At the DFT (LDA) level, ordered AlAs$_{0.5}$Sb$_{0.5}$ [P4/mmm, #123] shows a volume of 20.3 Å³ per atom. According to DFT-PBEsol, Nb$_{2}$Ru$_{9}$Ta [Cmmm, #65] (ε$_{biax}$ = +1.6% in the (100) plane) has a density of states within about 0.4 eV of the Fermi level of 1.153 states/eV per atom, an energy relative to the unstrained cell of 12.13 meV/atom and a mean in-plane stress, positive in tension of 8.680 GPa. Experiment gives CdSe (P63mc) a band gap of 1.7 eV (hexagonal). According to PBE+D3(BJ), cadmoselite (cadmium selenide) has a computed smallest direct gap of 0.632 eV. According to PBE+U, O$_{6}$Sr$_{2}$TiZr [P4/mmm, #123] has a computed band gap of 2.16 eV. In experiments on unstrained Sn3N4 (γ, spinel, Fd-3m), the density is 7.42 g/cm³. According to DFT-PBEsol, β-tin(IV) nitride (ε$_{biax}$ = +3% in the (0001) plane) has a lattice constant a of 9.096 Å, a lattice constant c of 3.385 Å, a density of 5.643 g/cm³, a mean distance to the nearest neighbour of 2.051 Å, a shortest distance from Sn to its first shell of neighbours of 2.049 Å and a longest distance from Sn to its first shell of neighbours of 2.085 Å. At the HSEsol level, Ba2AlNbO6 [P4/mmm] (on the lattice of Ba2FeNbO6) shows a computed band gap of 1.66 eV. At the DFT-PBEsol level, PbTa$_{2}$O$_{6}$ (lead metatantalate) [Pnma, #62] (-0.8% uniaxial strain parallel to [001]) (remark: doubtful) shows a hole mass (harmonic mean over directions) of 0.943 m_e. At the HSE06@PBE level, H$_{6}$Li$_{2}$PbSr [P4/mmm, #123] shows a computed band gap of 1.03 eV. According to GW (G0W0 from LDA), tetragonal lead titanium oxide [P4mm, #99] has a computed smallest direct gap of 3.769 eV. At the DFT-PBEsol level, ordered Mg$_{0.5}$Zn$_{0.5}$O [P3m1, #156] (-1% uniaxial strain parallel to [0001]) shows a lowest optical phonon at the zone centre (negative if imaginary) of 132.3 cm⁻¹. According to MACE-MPA-0 (machine-learned potential), ordered RuGe$_{0.75}$Sn$_{0.25}$ [R3, #146] (ε$_{biax}$ = +2.4% in the (0001) plane) has an energy relative to the unstrained cell of 16.34 meV/atom and a mean in-plane stress, positive in tension of 6.715 GPa. According to DFT (r2SCAN), B$_{2}$CMo$_{3}$ [Amm2, #38] (in the unit cell of Ta$_{3}$CB$_{2}$) has a computed band gap of 0.00 eV. At the DFT (r2SCAN) level, MoSi$_{8}$W$_{3}$Zr$_{4}$ [Pm, #6] shows a volume of 15.8 Å³ per atom. According to DFT (LDA), CdCuF$_{2}$H$_{2}$ [Cmmm, #65] has a density of states within about 0.2 eV of the Fermi level of 0.240 states/eV per atom. At the DFT (r2SCAN) level, HfSi$_{4}$Ti$_{2}$Zr [Pm, #6] shows a density of states within about 0.2 eV of the Fermi level of 0.248 states/eV per atom. According to revPBE, GeHf$_{3}$O$_{8}$ [Pmmm, #47] has a computed band gap of 1.52 eV. At the DFT-PBEsol level, ZrSiC2 [P63mc] (remark: doubtful: it includes the strain energy of another functional's geometry) shows an energy of formation of 0.01 eV per atom. At the GLLB-SC level, WMoTe4 [P-6m2] (-2.25% biaxial strain in the (0001) plane, other dimensions held) shows a hole mass (harmonic mean over directions) of 0.516 m_e. According to DFT (LDA), a nanosheet of FeH$_{2}$O$_{2}$ (under an in-plane biaxial strain of +1%) (remark: without LO-TO splitting) has a top optical phonon of 3586 cm⁻¹. According to PET-OMat-S (machine-learned potential), ordered LiCl$_{0.5}$I$_{0.5}$ [R$\bar{3}$m, #166] has a volume of 22.2 Å³ per atom. According to DFT (LDA), ordered Cd$_{0.5}$Hg$_{0.5}$Te [P$\bar{6}$m2, #187] (under 2 GPa) (remark: doubtful) has a density of states within about 0.2 eV of the Fermi level of 0.270 states/eV per atom. At the PBE+D3(BJ) level, ordered AlSe$_{0.5}$S$_{0.5}$ [P$\bar{6}$m2, #187] shows an elastic constant C13 of 10.71 GPa, an elastic constant C33 of 38.79 GPa and an elastic constant C44 of 9.43 GPa. According to PET-OMAD-S (machine-learned potential), half-Heusler BiNiY has a volume of 21.8 Å³ per atom. At the DFT-PBE level, O$_{5}$SnW [Pm, #6] (+1% (001) biaxial strain, out-of-plane dimension fixed) shows a mean electron mass of 0.46 electron masses.